DFT results

Formula  Space group  System  Functional  Remark  Magnetization M [Bohr magnetons per atom]  measured
LaMn$_{2}$Si$_{2}$ (101) surface  #139  d$_{slab}$ = 3.8 Å  PBE  -  1.23  -
CoAgAl$_{2}$ (110) surface  #123  d$_{slab}$ = 4.1 Å  PBE  -  0.17  -
VRuNb$_{2}$O$_{8}$  #71  -  r²SCAN  doubtful  0.05  -
cobalt ferrite  #227  -  PW91  -  0.71  saturation moment per atom = 0.529 μB (spinel)